3C-SiC (F-43m) at a substitutional Zn doping level of 7.6×10²⁰/cm³ (1.56% of C sites), neutral dopants in a periodic supercell, undoped r2SCAN lattice parameters, without SOC by TASK on r2SCAN geometries (remark: not checked against measurements) → theoretical Zn p in-gap level position (minority spin, mean) relative to the valence band maximum 1.96 eV, theoretical bottom of the Zn p in-gap level in the minority-spin channel, referenced to the valence band maximum 1.71 eV, theoretical upper edge of the minority-spin Zn p in-gap level relative to the VBM 2.23 eV, occupation of the Zn p level in the gap, minority spin 53 %, Zn weight of the minority-spin Zn p gap level 29 %